Simulation summary

BEEF-vdW predicts that a (001) slab of AlCaGa2 [#62] (16.7 Å thick) has a work function of 3.92 eV. DFT-PBEsol gives a (001) slab of Pb3SeTe2 [#129] (18.8 Å thick) (remark: doubtful) a surface energy of 0.24 J/m². DFT-HSE06 gives a (001) slab of scheelite-type scandium vanadate [#88] (5.3 Å thick) an electron affinity of 4.27 eV. PET-OMat-S (machine-learned potential) gives Mn substituting for Nb in Ta2NbSi2 [P4/mbm] (1 in 6) a substitution energy of 0.78 eV. r2SCAN+D3(BJ) predicts that a sheet of Mo2NbS10Ta2 [#8] (1-layer) has a cleavage energy of 0.47 J/m². PET-OMat-S (machine-learned potential) gives neutral V_Au in AuGa6Y [#123] (32-atom supercell, elemental reference states) a defect formation energy of 0.78 eV. rVV10 gives Zr_Hf in hafnium tritelluride (HfTe3) [#11] (1/8 substitution) a density of states within about 0.4 eV of the Fermi level of 0.359 states/eV per atom. mBEEF predicts that HfSnO4 [I41/amd] (remark: doubtful) has a hole mass (harmonic mean over directions) of 1.722 m_e. DFT-PBEsol predicts that Ga2Sc2Zr [#127] has a lowest optical phonon at the zone centre (negative if imaginary) of 79.38 cm⁻¹. DFT-PBEsol predicts that CGeSi4Sn2 [#6] has a volume of 20.7 Å³ per atom. PET-OMat-S (machine-learned potential) gives MgN2Ti [#166] a volume of 10.0 Å³ per atom. r2SCAN+rVV10 gives the (100) surface of BaY2NiO5 [Immm] (7.5 Å film) (remark: not the ground state; doubtful: it includes the strain energy of another functional's geometry) a surface energy of 1.50 J/m².